DFT results

r²SCAN predicts that V2Mn21C6 in P1 has a heat of formation of -0.02 eV/atom. r2SCAN+rVV10 gives Ag3TeSe2 in P2_1/m (remark: metallic, and in good metals electrons carry most of the heat) a B/G ratio of 3.96, a speed of sound (longitudinal) of 2.85 km/s, a vt of 1.24 km/s, a Debye sound velocity vD of 1.40 km/s, a Debye temperature of 144 K and a glass limit of κ_lat of 0.35 W/(m K).